Computed values

Calculations on Rh4ScGe2 [P4_2/mnm, no. 136] with r²SCAN yield a V/N of 15.6 Å³ per atom. Calculations on BiCl [C2/m, no. 12] with r2SCAN+rVV10 yield a V/N of 31.2 Å³ per atom. With r²SCAN, we obtain for B19 PtTi [Pmma, no. 51] a theoretical density of 13.04 g/cm3, an energy relative to the most stable decomposition products of 7 meV/atom and a N(E_F) of 0.75 per eV per atom. With r²SCAN, we obtain for Pd2Y3 [R-3, no. 148] an rms group velocity of electrons at the Fermi energy of 1.78 10⁵ m/s. With r²SCAN, we obtain for InLuF6 [Fm-3m, no. 225] a V/N of 18.5 Å³ per atom. With Boltzmann equation in r2SCAN, we obtain for Ti2MgO3 [R-3m, no. 166] (temperature: 300) an average κ_L (r2SCAN, 300 K) of 49.4 W/mK. With r2SCAN+rVV10, we obtain for HfK2F6 [P-3, no. 147] a V/N of 15.2 Å³ per atom. With r2SCAN+rVV10, we obtain for AgI3 [Immm, no. 71] a V/N of 35.2 Å³ per atom. With r²SCAN, we obtain for Al2CoSc [Fm-3m, no. 225] an E_form of -0.30 eV/atom. With r²SCAN, we obtain for NiAs-type ScTe a V/N of 25.7 Å³ per atom. Calculations on Li2NaPS4 [Pna2_1, no. 33] (temperature: 300) with Boltzmann equation in r2SCAN yield an average κ_L (r2SCAN, 300 K) of 0.91 W/mK, a smallest eigenvalue of the κ_L tensor at 300 K (r2SCAN-BTE) of 0.77 W/mK, a lattice thermal conductivity anisotropy ratio κ_max/κ_min at 300 K (BTE, r2SCAN) of 1.54, an average relative linewidth ⟨Γ/ω⟩ at 300 K from the r2SCAN phonon Boltzmann equation of 4.6 % and a fraction of the phonon thermal conductivity carried by interband tunneling at 300 K (r2SCAN BTE) of 28 %. Calculations on defect chalcopyrite Ga2HgSe4 with an optimally tuned hybrid with spin-orbit coupling yield a calculated bandgap of 2.01 eV. When it is measured, the band gap is 1.95 eV (300 K, unpolarized, optical absorption).